Calculated properties

CsYSn2Cl8 (P-1)
functional: r²SCAN+rVV10
V_zz at the Cs nucleus: -10.0 ×10²¹ V/m²
Cs-site field-gradient asymmetry parameter: 0.81
magnitude of the Cs quadrupole coupling constant: 0.832 MHz
highest zero-field quadrupole resonance frequency of the Cs nuclei: 0.166 MHz
V_zz at the Y nucleus: 4.16 ×10²¹ V/m²
Y-site field-gradient asymmetry parameter: 0.89

BaNi8As4 (I4/m)
functional: r2SCAN meta-GGA
mean atomic volume: 14.8 Å³ per atom

SrPdAu11 (C2/m)
functional: r2SCAN meta-GGA
V_zz at the Sr nucleus: 1.30 ×10²¹ V/m²
Sr-site field-gradient asymmetry parameter: 0.99
magnitude of the Sr quadrupole coupling constant: 9.56 MHz
highest zero-field quadrupole resonance frequency of the Sr nuclei: 1.46 MHz
V_zz at the Pd nucleus: 5.01 ×10²¹ V/m²
Pd-site field-gradient asymmetry parameter: 0.81

Th5AsS4 (Immm)
functional: r2SCAN meta-GGA
450 nm reflectance: 24 %
550 nm reflectance: 65 %
633 nm reflectance: 75 %
650 nm reflectance: 76 %

KAg2ZnF5 (Immm)
functional: HSE06 hybrid DFT
calculated band gap: 3.41 eV

Co3Ni2Rh (Fddd)
functional: HSE06 hybrid DFT
calculated band gap: 0.00 eV

KIrF6 (R-3)
functional: r2SCAN meta-GGA
E_hull: 0.0 meV atom⁻¹
cohesion energy: 3.80 eV atom⁻¹
ρ_calc: 4.91 g/cm^3
formation energy with SOC: -2.165 eV atom⁻¹

MoP2O7 (P2_1/c)
functional: r²SCAN+U
E_hull: 0.0 meV atom⁻¹
ρ_calc: 3.30 g/cm^3